First-principles data

[r2SCAN-D4//ωB97X-D3(BJ)] gas-phase dissociative ionization e⁻ + VO(OiPr)2 → VO(OiPr) + OiPr⁺ (rearranged) + 2 e⁻ (remark: not checked against measurements): 0 K thermochemical threshold energy = 10.40 eV
[CCSD(T)//ωB97X-D3(BJ)] gas-phase dissociative ionization e⁻ + EtCOMe → CH3CH2CO + CH3⁺ + 2 e⁻, parent molecule: 2-butanone: 0 K thermochemical threshold energy = 13.37 eV
[PBE0-D3(BJ)//ωB97X-D3(BJ)] gas-phase ion-pair formation e⁻ + Ru(Me-amd)2(CO) → Ru(Me-amd)2⁻ + CO⁺ + e⁻, Me-amd: N,N'-dimethylacetamidinato (remark: not checked against measurements; the double hybrid and the other functionals disagree): 0 K thermochemical threshold energy = 15.62 eV
[r2SCAN-D4//ωB97X-D3(BJ)] the gas-phase dissociative ionization e⁻ + RuI2(CO)4 → RuI(CO)4⁺ + I + 2 e⁻ (remark: not checked against measurements; includes a large, rough spin-orbit shift): 0 K thermochemical threshold energy = 9.67 eV
[B2GP-PLYP-D3(BJ)//ωB97X-D3(BJ)] ionizing electron–SnH(NH2)3 collision in the gas phase that yields the SnH(NH2)2 cation, a neutral NH2 fragment and 2 free electrons (remark: not checked against measurements): 0 K thermochemical threshold energy = 9.72 eV
[r2SCAN-D4//ωB97X-D3(BJ)] gas-phase dissociative electron attachment e⁻ + Zn(NEtMe)2 → Zn(NEtMe)⁻ + NEtMe (remark: not checked against measurements): 0 K thermochemical threshold energy = 1.52 eV
[PBE0-D3(BJ)//ωB97X-D3(BJ)] gas-phase ion-pair formation e⁻ + MoCp(OH) → MoCp⁺ + OH⁻ + e⁻ (remark: not checked against measurements): 0 K thermochemical threshold energy = 9.44 eV
[ωB97M-V//ωB97X-D3(BJ)] gas-phase ion-pair formation e⁻ + GeF(dmamp) → Ge(dmamp)⁺ + F⁻ + e⁻, dmamp: 1-dimethylamino-2-methyl-2-propoxo (remark: not checked against measurements): 0 K thermochemical threshold energy = 7.56 eV
[PBE0-D3(BJ)//ωB97X-D3(BJ)] gas-phase dissociative ionization e⁻ + CH2=CMeCOOMe → CH3OCO + CH3CCH2⁺ + 2 e⁻, parent molecule: methyl methacrylate: 0 K thermochemical threshold energy = 11.75 eV
[CCSD(T)//ωB97X-D3(BJ)] gas-phase dissociative ionization e⁻ + HfMeCl2 → HfCl2 + CH3⁺ + 2 e⁻ (remark: not checked against measurements; spin-contaminated): 0 K thermochemical threshold energy = 12.84 eV
[PBE0-D3(BJ)//ωB97X-D3(BJ)] gas-phase dissociative electron attachment e⁻ + AlMe2(OtBu) → AlMe2 + OtBu⁻ (remark: not checked against measurements): 0 K thermochemical threshold energy = 3.15 eV
[ωB97M-V//ωB97X-D3(BJ)] gas-phase dissociative ionization e⁻ + InMeI2 → InMeI⁺ + I + 2 e⁻ (remark: not checked against measurements): 0 K thermochemical threshold energy = 9.44 eV
[ωB97M-V//ωB97X-D3(BJ)] gas-phase dissociative ionization e⁻ + BCl2(Me-amd) → BCl2 + Me-amd⁺ (rearranged) + 2 e⁻, Me-amd: N,N'-dimethylacetamidinato (remark: not checked against measurements): 0 K thermochemical threshold energy = 13.59 eV
[ωB97M-V//ωB97X-D3(BJ)] electron-impact ion-pair formation from gas-phase SnF3(NH2) giving SnF2(NH2)⁺ and F⁻ (remark: not checked against measurements; a structure keeps a stray imaginary mode): 0 K thermochemical threshold energy = 10.09 eV
[ωB97M-V//ωB97X-D3(BJ)] gas-phase ion-pair formation e⁻ + Si(OMe)3(OPh) → Si(OMe)2(OPh)⁺ + OCH3⁻ + e⁻ (remark: not checked against measurements): 0 K thermochemical threshold energy = 9.94 eV
[B2GP-PLYP-D3(BJ)//ωB97X-D3(BJ)] the gas-phase dissociative ionization e⁻ + Au(NH3) → Au⁺ + NH3 + 2 e⁻ (remark: not checked against measurements): 0 K thermochemical threshold energy = 9.75 eV